Computed values

r²SCAN run on a-InZnO (In:Zn = 1:1), Zn atom (bonded to 4 O; 3.54 Å from the defect) (the higher in coupling of 2 such) at an O vacancy (charge +2; the missing O was bonded to 1 In and 2 Zn; nearest metals Zn at 2.0 Å, In at 2.1 Å, Zn at 2.4 Å, Zn at 3.4 Å and Zn at 3.4 Å) (remark: such values missed their lab check; a learned potential made the glass; includes a lasting rearrangement of the glass) finished: ⁶⁷Zn NQCC (C_Q) = 21.6 MHz, EFG tensor asymmetry = 0.73
PBEsol ΔSCF on r²SCAN+rVV10 geometries run on β-Si3N4(0001) surface with 6.0 NH2 and 6.0 NH groups per nm², N atom (in NH; bonded to H, and to N of the surface; accepting an H bond from N) of reacted atomic N (turned into NH (with H from the slab, on N)), at a coverage of 0.67/nm² (remark: not checked against measurements; other products may be lower; less sure, as electrons probably drifted into a level that the hole pulls down; about the mean of a spin-split line) finished: EB(N 1s) − EB(N 1s of N bonded to 3 H in gas-phase NH3) = -3.05 eV
HSE06 on r²SCAN geometries run on amorphous In-Ga-Zn-O (In:Ga:Zn = 3:2:1), O atom (bonded to 2 In and 2 Zn; 3.90 Å from the defect) at interstitial H (charge +1; as a hydroxyl; nearest metals Zn at 2.4 Å, Ga at 2.5 Å, Zn at 2.5 Å, In at 2.9 Å and In at 3.1 Å) (remark: such values missed their lab check; a learned potential made the glass) finished: ¹⁷O NMR quadrupolar coupling parameter C_Q = 2.60 MHz
HSE run on Al_Zr point defect close to the interface of amorphous ZrO2 on amorphous Al2O3, 1.3 Å from interface 1 in a-ZrO2, coordinated by 7 O (remark: one site in one model) finished: total spin magnetisation in charge state 0 = 1 μB, minimum bond length at the Al atom (Al–O bond), charge state 0 = 1.748 Å, intrinsic atomic orbital (IAO) partial charge of Al in charge state 0 = 1.29 e, Hirshfeld spin on the main spin-bearing atom, O, q = 0 = 0.59 μB
RPBE on r²SCAN geometries run on Hf atom occupying an Ta site in amorphous Ta50C25N25, averaged over sites (remark: not checked against measurements; a learned potential made the glass; sites were chosen for an easy hop of the host's atom) finished: Eb(solute–V_Ta), neighbouring pair, positive for attraction = 0.21 eV, hopping barrier to a neighbouring vacant Ta site = 0.68 eV, activation energy offset from tantalum self-diffusion by vacancy hopping (migration energy difference minus vacancy binding energy) = -0.78 eV
rev-vdW-DF2 run on Ag substituted for one Si atom 2.7 Å below the Si-terminated hexagonal MoSi2(10-11) surface finished: perpendicular height of silver measured from the outermost atoms of the clean surface = -2.68 Å, off-center displacement of Ag = 0.06 Å, shortest d(Ag–Si) = 2.61 Å, shortest d(Ag–Mo) = 2.66 Å, Bader charge on Ag = -0.43 e, largest host-lattice atomic displacement u_max = 0.19 Å
harmonic transition-state theory on r²SCAN+rVV10//rev-vdW-DF2 run on HCHO* dissociation to HCO* + H* on CO/Mo(110) with 12.5 CO species/nm², surface cell area 1.12 nm² (remark: the same calculation in rev-vdW-DF2 missed its lab check on clean surfaces' barriers; the barrier may be too high, as the path starts above the reactants' lowest state; any barrier to entering the layer is left out) finished: log10(reaction probability per collision from the gas) at 300 °C, site blocking by the layer ignored = 0.0
PBEsol on HSE06 geometries run on tetragonal GeO2, Au-on-Ge substitution (Au_Ge), charge -1, spin 1, about D2h symmetry, nucleus: O with 2 Ge at 1.81 Å and 1 Au at 2.07 Å, 2.07 Å from the atom with the most spin, mean of 2 alike finished: ¹⁷O A_iso = -77.0 MHz, ¹⁷O dipolar hyperfine coupling T (A∥ = a_iso + 2T) = -8.69 MHz, ¹⁷O nuclear quadrupole coupling e²Qq/h = 8.41 MHz, integrated spin magnetization in the atom's Voronoi volume = 0.114 electrons
r²SCAN+rVV10//rev-vdW-DF2 run on H2O(ads) → OH(ads) + H(ads) on Ru(10-15) with 2.2 nm⁻² of preadsorbed trimethylenemethane, 1.35 nm² cell, tmm: trimethylenemethane (remark: the same calculation in rev-vdW-DF2 missed its lab check on clean surfaces' barriers; the layer has a lower arrangement that the search missed; counts from the reactant's rearranged layer; the search may have missed a lower arrangement of the layer) finished: difference in gas-referenced transition-state energy between the covered and clean surfaces (covered − clean) = 0.45 eV
r²SCAN + transition-state theory with a kT/h prefactor run on regular O atom near the interface of SiO2 on 4H-SiC(1-100), 1.2 Å into the amorphous SiO2 from interface 2, total charge +1, reaction: H in a bond of the channel → H on the interface's O (remark: one path at one site in one model; the bonds that change differ from those named; not checked against measurements) finished: common logarithm of the forward rate coefficient in s⁻¹, with zero-point correction, at 125 °C = 3.3, common logarithm of the forward rate coefficient in s⁻¹, with zero-point correction, at 400 °C = 7.5, common logarithm of the zero-point-corrected back-reaction rate in s⁻¹ at 125 °C = -10.2, common logarithm of the zero-point-corrected back-reaction rate in s⁻¹ at 400 °C = -0.5
transition-state theory on rev-vdW-DF2//r²SCAN+rVV10 run on bare AlAs(110), reaction Te(C2H5)2(g) → TeC2H5* + C2H5* (dissociative adsorption; TeC2H5 goes to the As atom and C2H5 to the Al atom) at two bonded surface atoms (bare Al and bare As), 1.36 nm² supercell (remark: r2SCAN+rVV10 missed its lab check on barriers) finished: log10(k/s⁻¹) from the adsorbed state at 400 °C = 3.0, log10(k/s⁻¹) from the adsorbed state at 550 °C = 4.9, log10(k/s⁻¹) from the adsorbed state at 700 °C = 6.3
rev-vdW-DF2 run on α-cristobalite SiO2(101) with 4.9 single silanols per nm², band of the rock of CH3 bonded to Si (the 3rd highest in wavenumber of 3 such; one mode per cell) at the reacting site before the step O-SiMe3* + Al2Me6 → O-Al2Me5* + SiMe4 (earlier: SiMe3(NMe2) binds at O-H and loses NMe2 as HNMe2), 1.6 nm² cell (remark: not checked against measurements) finished: infrared band strength per cell for out-of-plane polarisation = 0.0 km/mol
HSE run on wurtzite AlN in P63mc, Zr on Al's site next to interstitial N, charge +1, spin 1/2, about C1 symmetry, nucleus: N with 1 N at 1.34 Å, 1 Al at 1.79 Å and 1 Zr at 2.06 Å, part of the defect and with the most spin finished: smallest-magnitude principal value of the ¹⁴N hyperfine tensor = -7.12 MHz, ¹⁴N principal hyperfine coupling constant (middle by magnitude) = -9.06 MHz, principal ¹⁴N hyperfine coupling constant of largest magnitude = 82.3 MHz, core spin-polarisation contribution to the ¹⁴N Fermi contact term = -30.1 MHz
r²SCAN+rVV10 run on bare GaAs(110), C atom (bonded to 2 F and C, and to As of the surface) of intact adsorbed hexafluorobutadiene, coverage 0.74 per nm² finished: shortest C–F bond length = 1.37 Å, d_max(C–F) = 1.39 Å, C-C bond distance = 1.49 Å, adsorbate–surface C–As bond length = 2.00 Å, height above the topmost non-hydrogen atom of the adsorbate-free surface = 1.2 Å
LDA run on layered hexagonal AlN (layers constrained to be planar) co-doped with 4.17% Si on the cation sublattice and 4.17% C on the anion sublattice, zero pressure, one Al46Si2C2N46 SQS (remark: not checked against measurements) finished: total energy difference with respect to the wurtzite phase = 207.5 meV per formula unit
HSE run on monoclinic HfO2, W-Al pair (W_Hf–Al_Hf), charge 0, spin 1/2, about C1 symmetry, nucleus: Hf with 7 O at 2.03 to 2.31 Å, 3.49 Å from the atom with the most spin (remark: hardly checked against measurements for such a metal; the isotropic part lacks core polarization) finished: ¹⁷⁷Hf principal hyperfine coupling constant (smallest in magnitude) = 5.85 MHz, ¹⁷⁷Hf HFC principal value Aii (second largest in magnitude) = 6.37 MHz, principal component of A(¹⁷⁷Hf) with the largest absolute value = 6.51 MHz
HSE06+D3(BJ) run on interstitially incorporated H close to where an amorphous HfO2 film meets a single layer of WSe2, 0.3 Å deep on the ML WSe2 side of interface 1, +1 charge state bonded to 1 O, -1 charge state bonded to 1 Hf (remark: one site in one model) finished: minimum bond length at the H atom (H–O bond), charge state +1 = 0.965 Å
GGA-PBEsol run on amorphous InGaZnO4 with a surface OH density of 6.9 nm⁻², band of the In-O stretch of O bonded to two Ga and In (mixed with the Ga-O stretch of O bonded to two Ga and In; skeletal bend at Ga bonded to five O; one mode per cell) at the reacting site before the step O-GaMe2* + H2O → O-GaMe(OH)* + CH4 (earlier: GaMe3 binds at O-H and loses Me as CH4), cell area 1.2 nm² (remark: one small patch, and a learned potential made the glass) finished: average length of the bonds undergoing the stretching vibration = 2.075 Å
TASK on r²SCAN geometries run on crystalline germanium (Fd-3m) with 3.4×10²⁰ cm⁻³ of cadmium impurities occupying 0.781% of the lattice sites, non-SOC calculation, ordered array of neutral impurities, host at its undoped r2SCAN lattice constants, conduction band edge defined at L (remark: the same calculation in HSE06 missed its lab check) finished: BM shift (undoped host, RBA, same hole density p) = 0.671 eV, optical effective mass of the undoped host at the same hole concentration in the rigid-band approximation = 0.267 m0, unscreened plasma energy of the undoped host in the rigid-band approximation at the same hole concentration = 1.88 eV
BEEF-vdW on rev-vdW-DF2 geometries run on clean MgO(100) surface, ordered monolayer of the amine C4H11N (R-NH2 → RNH2*, R = butyl), Γ = 3.25 molecules nm⁻², 2/cell (remark: this kind of calculation missed its lab check; such changes were mostly too negative) finished: vacuum level shift ΔE_vac on coating, excluding band bending = -1.09 eV
r²SCAN run on a-InGaO (In:Ga = 3:1), O atom (bonded to 2 In and 2 Ga at 1.97 to 2.33 Å), defect-free, melt-quenched sample 6 (remark: such values missed their lab check; a learned potential made the glass) finished: ¹⁷O NMR quadrupolar coupling parameter C_Q = 1.06 MHz, EFG tensor asymmetry = 0.67
LAK on r²SCAN geometries run on a-GaZnO (Ga:Zn = 1:2), O atom (bonded to 2 Ga and 1 Zn; 3.31 Å from the defect) at interstitial H (charge +1; as a hydroxyl; nearest metals Ga at 2.5 Å, Zn at 2.6 Å, Zn at 2.7 Å, Ga at 2.8 Å and Zn at 3.0 Å) (remark: such values missed their lab check; a learned potential made the glass; includes a lasting rearrangement of the glass; the sign means little, as η is near 1) finished: ¹⁷O NMR quadrupolar coupling parameter C_Q = -4.86 MHz
r²SCAN+rVV10 run on initially bare 4H-SiC(11-20), after adsorbing 0.9 HBr per nm², removal of one surface atom as SiBr(g), 1.07 nm² cell (remark: not checked against measurements; an upper bound) finished: E_removal (easiest site found, any ligands from the surface) = 8.89 eV
r²SCAN ΔSCF on r²SCAN+rVV10 geometries run on clean C54-TiSi2(001), C atom (bonded to O and Co; one of 2 alike) of intact adsorbed dicobalt hexacarbonyl tert-butylacetylene, at a coverage of 0.64/nm² (remark: not checked against measurements; the thin slab distorts; the surface is metastable, as it has a lower form; partly dissociated, with a bond stretched by over 18%) finished: core-level C 1s binding-energy shift (relative to C bonded to O and Co in gaseous CCTBA, a mean over 6 such atoms, after adding the adsorbate-free surface's work function) = -3.30 eV, initial-state part of the C 1s shift (relative to C bonded to O and Co in gaseous CCTBA, a mean over 6 such atoms, after adding the adsorbate-free surface's work function) = -0.97 eV, final-state (screening) part of the C 1s shift (relative to C bonded to O and Co in gaseous CCTBA, a mean over 6 such atoms, after adding the adsorbate-free surface's work function) = -2.33 eV
GGA-PBEsol run on Ir in #225, random distribution of S on the Ir sublattice, N_defects/N_sites = 12.0/100 (remark: many defects may have changed form on relaxing; not fully relaxed) finished: r.m.s. atomic displacement √⟨u²⟩ relative to the lattice sites = 0.23 Å, largest principal strain against the equal-volume perfect lattice in any cell, good to 2 points = 0.5 %
LDA run on charge-neutral 180° DW in monolayer NbOI2-type TiOI2, started between two chains, two walls per 2 cells (remark: not checked against measurements; the gap closes, so it's sensitive to the k-mesh; the wall may be at a saddle, and functionals differ widely) finished: domain wall energy (negative if stripe domains are favored) = 0.10 meV/Å
DD-PBE0 on HSE06 geometries run on HfZrO4 in Pc, Au on Hf's site, polar orthorhombic phase, Hf and Zr in alternate (001) planes, charge -2, spin 1/2, about C1 symmetry, nucleus: O with 1 Zr at 2.07 Å, 1 Hf at 2.08 Å and 1 Au at 2.09 Å, 2.09 Å from the atom with the most spin finished: ¹⁷O A_iso = -64.1 MHz, ¹⁷O dipolar hyperfine coupling T (A∥ = a_iso + 2T) = -17.1 MHz, ¹⁷O nuclear quadrupole coupling e²Qq/h = -4.44 MHz, integrated spin magnetization in the atom's Voronoi volume = 0.104 electrons
HSE run on hexagonal La2O3 in P-3m1, Hf on La's site next to interstitial H, charge -1, spin 1/2, about Cs symmetry, nucleus: La with 7 O at 2.33 to 2.76 Å, 4.07 Å from the atom with the most spin, mean of 2 alike (remark: a lower, rearranged state exists; the cell is far too small for this state) finished: integrated spin magnetization in the atom's Voronoi volume = 0.004 electrons, d contribution to the site's PAW-sphere spin magnetisation = 0.002 electrons, f-orbital spin population in the atom's PAW sphere = 0.001 electrons
r²SCAN run on a-GaZnO (Ga:Zn = 5:1), O atom (bonded to 3 Ga; 3.43 Å from the defect) at interstitial H (charge +1; as a hydroxyl; nearest metals Ga at 2.4 Å, Ga at 2.4 Å, Ga at 2.8 Å, Zn at 2.9 Å and Ga at 3.0 Å) (remark: such values missed their lab check; a learned potential made the glass) finished: ¹⁷O NMR quadrupolar coupling parameter C_Q = 6.28 MHz, EFG tensor asymmetry = 0.14
r²SCAN on r²SCAN+rVV10 geometries run on tellurium-doped 2H-MoS2 (P63/mmc) at a doping concentration of 2.3×10²¹ cm⁻³ (6.25% of S sites), layered bulk, neutral dopants in a periodic supercell, undoped r2SCAN+rVV10 lattice parameters, without SOC (remark: not checked against measurements) finished: shift with doping of the lowest-lying state of the split conduction band minimum (CBM) = -0.105 eV, spectral weight of the lowest sublevel of the split CBM = 51 %, energy of the second-lowest split conduction-band-edge level in the doped crystal relative to the undoped edge = -0.019 eV, spectral weight of the second-lowest level of the split conduction band edge = 30 %, shift ΔE of the third-lowest CBM-derived level upon doping = 0.036 eV, spectral weight of the third-lowest component of the split conduction band edge = 13 %
LAK on r²SCAN geometries run on AlSb (F-43m) with Ge on 1.56% of the Al sites (2.7×10²⁰ cm⁻³), periodic array of neutral dopants, at the undoped r2SCAN+rVV10 lattice, no spin-orbit coupling (remark: not checked against measurements) finished: conduction band velocity normalized to the undoped band's at the level one electron per dopant would reach (corrected for the dopant array's band folding) = 0.98, unfolded conduction band (CB) weight at the Fermi level for an electron density equal to the dopant density = 90 %, Ge character of the CB (at EF for 1 e⁻ per dopant) = 2.2 %, CB weight on replaced host atom (undoped, at EF for n = N_dopant) = 0.7 %
DD-PBE0 run on chlorine incorporated in place of oxygen in an amorphous oxide of In, Ga and Zn in the atomic ratio 2:1:1, O site, d(Ga–O) = 1.83, 1.84 Å and d(Zn–O) = 2.03 Å in the defect-free cell (remark: a learned potential made the glass; not checked against measurements; one site in one model) finished: Fermi level, counted upwards from the conduction band minimum, at which the ion takes two electrons and parts into a neutral O vacancy and a distant ion (charge +1) = -0.19 eV